Calculated properties

compound  symmetry  method  formation energy [eV/atom]  measured
LiNbO3-type zinc metatitanate  R3c, No. 161  PBEsol  -2.4  ZnTiO3 (R-3): formation enthalpy = -309.1 kcal/mol (298 K)